DFT results

Task: estimate the PBEsol result for SnPb8Si (Cm).
Answer: lowest ω_opt(Γ) (< 0 if imaginary) 12.84 cm⁻¹

Q: What does PBEsol give for gamma-titanium monohydride (P4₂/mmc)?
A: The lowest ω_opt(Γ) (< 0 if imaginary) is 195.5 cm⁻¹.

Task: estimate the SevenNet-0 (machine-learned potential) result for monoclinic TaW₂Mo (P2/m).
Answer: lowest ω_opt(Γ) (< 0 if imaginary) 74.78 cm⁻¹

Q: What does PBE give for hexagonal ZnLa₂P₂Te (P-6m2) (+1.5% equibiaxial strain in (0001), other strain components zero)?
A: The lowest ω_opt(Γ) (< 0 if imaginary) is 32.82 cm⁻¹.

Task: estimate the MACE-MPA-0 (machine-learned potential) result for monoclinic Pb₂MgMoO₆ (C2/m).
Answer: lowest ω_opt(Γ) (< 0 if imaginary) -31.35 cm⁻¹

Q: What does PET-OMat-S (machine-learned potential) give for orthorhombic TaVN₂ (Imm2)?
A: The lowest ω_opt(Γ) (< 0 if imaginary) is 274.0 cm⁻¹.

Task: estimate the PBEsol result for orthorhombic SnSi₂O₆ (C222).
Answer: lowest ω_opt(Γ) (< 0 if imaginary) -84.22 cm⁻¹, average high-frequency dielectric constant 2.563 and polarization-averaged long-wavelength refractive index 1.601

Task: estimate the PET-MAD-S 1.6 (machine-learned potential) result for AlZr (P-6m2).
Answer: lowest ω_opt(Γ) (< 0 if imaginary) 158.5 cm⁻¹

Task: estimate the PBEsol result for monoclinic Sc₂InAlN₄ (C2/m) (+1.6% strain applied along the [100] axis).
Answer: lowest ω_opt(Γ) (< 0 if imaginary) 144.6 cm⁻¹

Task: estimate the GFN1-xTB (tight binding) result for hexagonal Ge₃Si (P6₃mc) (shear strain of +3% between the [0001] and [1-100] directions).
Answer: lowest ω_opt(Γ) (< 0 if imaginary) 43.66 cm⁻¹

Q: What does PBEsol give for orthorhombic GeSiO₄ (Cmmm) (under biaxial strain of -1.5% in the (001) plane)?
A: The lowest ω_opt(Γ) (< 0 if imaginary) is 176.9 cm⁻¹ and the average high-frequency dielectric constant is 3.852.

Task: estimate the PBEsol result for a sheet of In2TeSe (+2% uniaxial strain in its plane, at right angles to a shortest lattice vector).
Answer: lowest ω_opt(Γ) (< 0 if imaginary) 33.20 cm⁻¹

Q: What does PBE+D3(BJ) give for rhombohedral magnesium silicon nitride (R3m)?
A: The lowest ω_opt(Γ) (< 0 if imaginary) is 200.5 cm⁻¹ and the average high-frequency dielectric constant is 4.748.

Q: What does LDA give for Cs3Sb (Fm-3m) (at 2 GPa)?
A: The lowest ω_opt(Γ) (< 0 if imaginary) is 62.73 cm⁻¹.

Task: estimate the PET-MAD-S 1.6 (machine-learned potential) result for rhombohedral SrMgBr₄ (R-3m).
Answer: lowest ω_opt(Γ) (< 0 if imaginary) -136.4 cm⁻¹

Q: What does MACE-MPA-0 (machine-learned potential) give for rhombohedral calcium metaniobate (R3)?
A: The lowest ω_opt(Γ) (< 0 if imaginary) is -76.72 cm⁻¹.

Q: What does PET-OMAD-S (machine-learned potential) give for rhombohedral NaYAsBr (R3m) (under 8 GPa)?
A: The lowest ω_opt(Γ) (< 0 if imaginary) is 116.5 cm⁻¹.

Q: What does PBE give for AlBN2 (R3m)?
A: The lowest ω_opt(Γ) (< 0 if imaginary) is 304.5 cm⁻¹, the average high-frequency dielectric constant is 4.859, the polarization-averaged long-wavelength refractive index is 2.204 and the birefringence n∥ − n⊥ relative to the optic axis is -0.025.

Task: estimate the MACE-MPA-0+D3(BJ) (machine-learned potential) result for beta-silicon nitride (P6₃/m) (+2.4% equibiaxial strain in (0001), other strain components zero).
Answer: lowest ω_opt(Γ) (< 0 if imaginary) 189.5 cm⁻¹

Task: estimate the PET-OMat-S (machine-learned potential) result for MgRuP2 (R3m).
Answer: lowest ω_opt(Γ) (< 0 if imaginary) 65.70 cm⁻¹

Task: estimate the MACE-MPA-0 (machine-learned potential) result for rhombohedral In₄AlN₅ (R-3m).
Answer: lowest ω_opt(Γ) (< 0 if imaginary) 72.44 cm⁻¹

Task: estimate the PBEsol result for orthorhombic lithium tantalate (Cmcm) (under biaxial strain of -2% in the (100) plane).
Answer: lowest ω_opt(Γ) (< 0 if imaginary) 60.75 cm⁻¹

Task: estimate the PBEsol result for a sheet of MoW2S6.
Answer: lowest ω_opt(Γ) (< 0 if imaginary) 145.2 cm⁻¹

Task: estimate the r2SCAN+rVV10 result for InGaS2 (P-6m2) (+4.5% biaxial strain in the (0001) plane, other dimensions held).
Answer: lowest ω_opt(Γ) (< 0 if imaginary) 19.56 cm⁻¹

Q: What does SevenNet-0 (machine-learned potential) give for Mg3PbF8 (Pm-3m)?
A: The lowest ω_opt(Γ) (< 0 if imaginary) is -193.2 cm⁻¹.

Q: What does PBE give for AlGa3N4 (Pm)?
A: The lowest ω_opt(Γ) (< 0 if imaginary) is 137.6 cm⁻¹, the average high-frequency dielectric constant is 5.552 and the polarization-averaged long-wavelength refractive index is 2.356.

Task: estimate the PET-OMAD-S (machine-learned potential) result for trigonal copper aluminum telluride (P3m1) (under biaxial strain of -3% in the (0001) plane).
Answer: lowest ω_opt(Γ) (< 0 if imaginary) 32.78 cm⁻¹

Q: What does MACE-MPA-0 (machine-learned potential) give for Sn2GeSi (P-4m2)?
A: The lowest ω_opt(Γ) (< 0 if imaginary) is 66.59 cm⁻¹.

Task: estimate the PET-OMat-S (machine-learned potential) result for rocksalt cadmium(II) oxide (+0.8% strain applied along the [110] axis).
Answer: lowest ω_opt(Γ) (< 0 if imaginary) 223.4 cm⁻¹

Task: estimate the PBE result for trigonal YScInN₃ (P3m1).
Answer: lowest ω_opt(Γ) (< 0 if imaginary) 99.04 cm⁻¹ and average high-frequency dielectric constant 9.355

Q: What does PBEsol give for cubic NiCu₂ (Fm-3m)?
A: The lowest ω_opt(Γ) (< 0 if imaginary) is 205.6 cm⁻¹.

Q: What does MACE-MPA-0 (machine-learned potential) give for cubic Cu₃HgC (Pm-3m) (under biaxial strain of -2.4% in the (001) plane)?
A: The lowest ω_opt(Γ) (< 0 if imaginary) is 76.81 cm⁻¹.